When B1 Pt3 Tc1 (space group P-3m1) (compare: unasked) is calculated with BEEF-vdW, the BEEF-vdW formation energy is -0.170 eV atom⁻¹ and the standard deviation σ_BEEF of the formation energy E_f is 0.031 eV atom⁻¹.